Calculated properties

compound, symmetry, method, min. internuclear distance [Å]
Cu6NiPt, No. 12, DFT-r2SCAN, 2.464